{"compound": "Ti2V2C3N", "space_group": "R-3m", "system": "(11-20) surface, 5.9 Å film", "method": "r2SCAN", "surface formation energy [J/m²]": 3.29}